[GGA-PBEsol] monoclinic ZnSiO3 [Cm, #8], +2% biaxial strain in the (001) plane (remark: doubtful): hole mass (harmonic mean over directions) = 1.436 m_e
[SCAN] hexagonal TiSiC2 [P63mc, #186] (remark: doubtful): hole mass (harmonic mean over directions) = 1.538 m_e
[rev-vdW-DF2] hexagonal SnZnS2 [P-6m2, #187], at 1 GPa (remark: doubtful: the gap is so narrow that the bands may be inverted): hole mass (harmonic mean over directions) = 1.108 m_e
[revPBE+SOC] trigonal Mg2Zn2S3Se [P3m1, #156], +2.4% biaxial strain in the (10-10) plane: hole mass (harmonic mean over directions) = 0.582 m_e
[r²SCAN] trigonal YScInN3 [P3m1, #156], +4.5% shear strain between [11-20] and [1-100]: hole mass (harmonic mean over directions) = 0.457 m_e, energy relative to the unstrained cell = 10.24 meV/atom, shear stress = 5.570 GPa
[GGA-PBEsol] Sc2CaS4 [Fd-3m] (remark: doubtful): hole mass (harmonic mean over directions) = 0.901 m_e
[r²SCAN] rhombohedral Sn3Ge3P8 [R3, #146] (remark: doubtful: the gap is so narrow that the bands may be inverted): hole mass (harmonic mean over directions) = 0.652 m_e
[LDA] InGaAl2O6 [R3], -1.5% uniaxial strain along [11-20] (remark: doubtful): hole mass (harmonic mean over directions) = 1.586 m_e
[mBJ] orthorhombic Pb2HfTiO6 [Amm2, #38]: hole mass (harmonic mean over directions) = 0.621 m_e
[GGA-PBE] trigonal GaAl2N3 [P3m1, #156], +1% uniaxial strain along [0001] (remark: doubtful): hole mass (harmonic mean over directions) = 0.552 m_e
[PW91] BaZnOSe [Pm], +1.5% biaxial strain in the (001) plane: hole mass (harmonic mean over directions) = 0.706 m_e
[LDA] tetragonal NaLaTi2O6 [P4/mmm, #123] (remark: doubtful): hole mass (harmonic mean over directions) = 1.204 m_e
[GGA-PBEsol] tetragonal Cu2CdSiSe4 [I-4, #82]: hole mass (harmonic mean over directions) = 0.160 m_e
[GGA-PBEsol] cuprite Cu2O: hole mass (harmonic mean over directions) = 0.356 m_e; vs measured: hole mass 0.58 m_e (cyclotron resonance)
[GLLB-SC] monoclinic SiO2 [C2, #5] (remark: doubtful): hole mass (harmonic mean over directions) = 6.434 m_e
[GGA-PBEsol] monoclinic PbZn2SeTe2 [Cm, #8]: hole mass (harmonic mean over directions) = 0.457 m_e
[r²SCAN] PbBr2, sheet: hole mass (harmonic mean over directions) = 2.196 m_e, mean in-plane Young's modulus of the sheet = 15.60 N/m
[optB88-vdW] PbSnO2, free-standing 2D crystal, +1% uniaxial strain in its plane, at right angles to a shortest lattice vector: hole mass (harmonic mean over directions) = 3.972 m_e
[GGA-PBEsol] hexagonal BN [P63/mmc, #194], +1.2% biaxial strain in the (0001) plane (remark: doubtful): hole mass (harmonic mean over directions) = 1.129 m_e
[PBE+D3(BJ)] orthorhombic CsCdF2I [Pmmm, #47], -0.5% biaxial strain in the (001) plane: hole mass (harmonic mean over directions) = 0.676 m_e, energy relative to the unstrained cell = 0.073 meV/atom, mean in-plane stress, positive in tension = -0.315 GPa
[GGA-PBEsol] rhombohedral LiInO2 [R-3m, #166] (remark: doubtful): hole mass (harmonic mean over directions) = 1.089 m_e
[GGA-PBEsol] trigonal InGaAlP3 [P3m1, #156]: hole mass (harmonic mean over directions) = 0.300 m_e
[r²SCAN] SnMgSiGeN4 [Cm], -1% biaxial strain in the (001) plane (remark: doubtful): hole mass (harmonic mean over directions) = 0.645 m_e
[GGA-PBEsol] triclinic Na6AsPS4Se4 [P1, #1]: hole mass (harmonic mean over directions) = 0.837 m_e
[mBJ] ilmenite-type ZnTiO3 [R-3, #148]: hole mass (harmonic mean over directions) = 1.761 m_e
[GGA-PBEsol] tetragonal Cs2Pb2Cl3Br3 [P-4m2, #115], +3% biaxial strain in the (001) plane: hole mass (harmonic mean over directions) = 0.216 m_e
[r²SCAN] hexagonal Al2NP [P-6m2, #187]: hole mass (harmonic mean over directions) = 1.394 m_e
[r²SCAN] orthorhombic Ga2Al2SbPAs2 [Aem2, #39], -4.5% biaxial strain in the (010) plane, other dimensions held: hole mass (harmonic mean over directions) = 0.222 m_e, energy relative to the unstrained cell = 58.97 meV/atom, mean in-plane stress, positive in tension = -9.656 GPa
[GGA-PBEsol] trigonal Ga2O3 [P-3m1, #164]: hole mass (harmonic mean over directions) = 0.779 m_e
[PBE+D4] Si2P2O [Cmc21], -2% biaxial strain in the (001) plane: hole mass (harmonic mean over directions) = 0.526 m_e, energy relative to the unstrained cell = 6.541 meV/atom, mean in-plane stress, positive in tension = -3.008 GPa
[r2SCAN+rVV10] monoclinic HfO2 [P21/c, #14], +2.4% biaxial strain in the (001) plane (remark: doubtful): hole mass (harmonic mean over directions) = 2.437 m_e
[mBJ] MgZn2O3 [Imm2], at 10 GPa (remark: doubtful): hole mass (harmonic mean over directions) = 1.221 m_e